Task: estimate the r²SCAN result for NiCu5Zn (Cm).
Answer: mean Bader charge on nickel atoms -0.11 e, mean Bader charge on copper atoms -0.03 e and mean Bader charge on zinc atoms 0.26 e

Q: What does r²SCAN give for Au6SnSb (#139)?
A: The ΔEf is 0.03 eV atom⁻¹.

Q: What does r²SCAN give for Hf2Mn5B4 (#69)?
A: The maximum spin moment within an atomic sphere is 2.97 Bohr magnetons.

Task: estimate the r2SCAN+rVV10 result for β-HfNI.
Answer: volume 20.6 Å^3/atom